Calculated properties

According to PBE, Co2NiSi6 (space group Immm, no. 71) has a volume of 12.9 Å³ per atom.

According to PBEsol, CsRbSnF6 (space group P3m1, no. 156) has a volume of 18.1 Å³ per atom.

According to MACE-MPA-0+D3(BJ) (machine-learned potential), Mg3SeO6 (space group R-3, no. 148) has a volume of 10.4 Å³ per atom.

At the PET-OMAD-S (machine-learned potential) level, ZrTiSi2 (space group Pmn21, no. 31) shows a volume of 15.9 Å³ per atom.